Computed values

- HCOOH(ads) → HCOO(ads) + H(ads) on Rh(111) at a CH₂CHCH₂ precoverage of 3.0 nm⁻², in-plane cell area 1.01 nm²: rev-vdW-DF2 transition-state O–H bond length for the bond being broken 1.39 Å, imaginary frequency of the transition state (magnitude, rigid slab) 897 1/cm, net Bader charge on the adsorbate in the activated complex -0.37 e, ΔE_ZPE‡ for the forward reaction -0.18 eV